First-principles data

* rhombohedral CuLaO3, lead dopant on a copper site, sublattice concentration 1/8: DFT (r2SCAN) (remark: doubtful) energy of substitution 0.37 eV
* CaGe2O5 (P-1), Ti substituting for Ge (site 2 of 3), 1 in 12: DFT-PBEsol energy of substitution -4.28 eV
* Cs3KS2 (P-4m2), Sr substituting for Cs (site 2 of 3), 1 in 12: SevenNet-l3i5 (machine-learned potential) energy of substitution -1.09 eV
* CuTa3 (Pm-3n, No. 223), niobium dopant on a tantalum site, sublattice concentration 1/24: SevenNet-l3i5 (machine-learned potential) energy of substitution -0.08 eV